Calculated properties

r²SCAN predicts that Ta6Nb3Ru [P21/m] has a formation energy per atom of -0.12 eV atom⁻¹.
r²SCAN gives La5Au2 [C2/c] a formation energy per atom of -0.52 eV atom⁻¹.
r2SCAN+rVV10 predicts that TiSn3Ge8Te12 [Cm] has a formation energy per atom of -0.12 eV atom⁻¹.
optB86b-vdW gives HgAu2Se2 [C2/m] a formation energy per atom of -0.04 eV atom⁻¹.
r2SCAN+rVV10 predicts that Cs8NiAu8I15Br8 [P1] has a formation energy per atom of -0.86 eV atom⁻¹.
r2SCAN+D4 predicts that TaNbTe4 [P1] has a formation energy per atom of -0.49 eV atom⁻¹.
r2SCANh gives Ca32Ti7MoN32 [P1] a formation energy per atom of -1.31 eV atom⁻¹.
r2SCAN+rVV10 gives carlfriesite (CaTe3O8) a formation energy per atom of -1.61 eV atom⁻¹.
r²SCAN gives K2Mn2C12O12·2H2O [P21/c] a formation energy per atom of -1.12 eV atom⁻¹.
r2SCAN+rVV10 predicts that Rb2Mn3S4 [Ibam] has a formation energy per atom of -1.31 eV atom⁻¹.
r2SCAN+rVV10 predicts that La2NiS [R-3m] has a formation energy per atom of -1.22 eV atom⁻¹.
r²SCAN predicts that Sc3TiN4 [R-3m] has a formation energy per atom of -2.12 eV atom⁻¹.